Simulation summary

Within GGA-PBE, calcite-type ScBO3 in R-3c is found to have a lattice parameter along the a axis of 4.801 angstrom and a cell parameter along the c axis of 15.47 angstrom. In the lab, ScBO3 (R-3c) shows a = 4.76, c = 15.3 Å (G0_1 type).
Within rev-vdW-DF2, tantalum incorporated on the niobium sublattice (Ta$_\text{Nb}$) in niobium molybdenum selenide NbMoSe$_{4}$ in P$\bar{6}$m2, No. 187 (1 in 4) is found to have a lattice parameter along the a axis of 3.377 angstrom, an average nearest-neighbor distance at the 6-coordinate dopant site of 2.586 angstrom and a volumetric strain based on volume per atom of 0.036 %.
Ag substituting for Zn in Cd3ZnS3Se in Pm (1 in 4) was studied in GGA-PBEsol, where its lattice parameter along the a axis equals 6.720 angstrom, its b lattice parameter equals 4.099 angstrom, its cell parameter along the c axis equals 7.082 angstrom, its average nearest-neighbor distance at the 4-coordinate dopant site equals 2.523 angstrom and its volumetric strain based on volume per atom equals 0.754 %.
Within GGA-PBE, antimony incorporated on the silicon sublattice (Sb$_\text{Si}$) in ordered Ge$_{0.5}$Si$_{0.5}$O$_{2}$ in Cmmm, No. 65 (12.5% Sb) is found to have a lattice parameter along the a axis of 6.225 angstrom, a b lattice parameter of 6.261 angstrom, a cell parameter along the c axis of 2.847 angstrom, an average nearest-neighbor distance at the 6-coordinate dopant site of 2.040 angstrom and a volumetric strain based on volume per atom of 4.272 %.
Within GGA-PBE, the vanadium tantalum oxide VTaO$_{4}$ in Cmmm, No. 65 is found to have a lattice parameter along the a axis of 6.617 angstrom, a b lattice parameter of 6.742 angstrom and a cell parameter along the c axis of 3.036 angstrom.
A (001) film of GeO2 (about 9 Å thick) was studied in GGA-PBE, where its lattice parameter along the a axis equals 4.487 angstrom, its mean nearest-neighbour (NN) spacing equals 1.831 angstrom and its distance between the outermost atomic planes equals 7.586 angstrom.
Within PBE+D3(BJ), ordered Hf$_{0.75}$Ti$_{0.25}$Te$_{2}$ in P2/m, No. 10 is found to have a lattice parameter along the a axis of 6.660 angstrom, a b lattice parameter of 3.836 angstrom, a cell parameter along the c axis of 12.95 angstrom, a ρ of 8.051 g/cc, a mean nearest-neighbour (NN) spacing of 2.827 angstrom and an angle β between the conventional lattice vectors a and c of 90.16 deg.
Aluminum incorporated on the lead sublattice (Al$_\text{Pb}$) in lead titanium oxide PbTiO$_{3}$ in P$\bar{1}$, No. 2 (1 in 8) was studied in GGA-PBE, where its lattice parameter along the a axis equals 3.760 angstrom, its b lattice parameter equals 9.199 angstrom, its cell parameter along the c axis equals 8.973 angstrom, its average nearest-neighbor distance at the 5-coordinate dopant site equals 1.902 angstrom and its volumetric strain based on volume per atom equals -2.723 %.
Within r2SCAN meta-GGA, In4Se3S in Pm-3m is found to have a lattice parameter along the a axis of 5.815 angstrom, a ρ of 6.149 g/cc, a mean nearest-neighbour (NN) spacing of 2.908 angstrom and a mean separation ⟨d⟩ between indium and its 6 closest neighbors of 2.908 angstrom.
Within r2SCAN meta-GGA, ordered Zr$_{0.5}$Ti$_{0.5}$Si$_{2}$ in F222, No. 22 is found to have a lattice parameter along the a axis of 4.951 angstrom, a b lattice parameter of 8.481 angstrom and a cell parameter along the c axis of 8.776 angstrom.
the Fe-Ni compound Fe$_{3}$Ni in Fm$\bar{3}$m, No. 225 was studied in GGA-PBEsol, where its lattice parameter along the a axis equals 5.627 angstrom.
W substituting for Mo in MoGe2 in Pnma (25% W) was studied in GGA-PBEsol, where its lattice parameter along the a axis equals 6.332 angstrom, its b lattice parameter equals 3.437 angstrom, its cell parameter along the c axis equals 8.545 angstrom, its average nearest-neighbor distance at the 9-coordinate dopant site equals 2.664 angstrom and its volumetric strain based on volume per atom equals 0.162 %.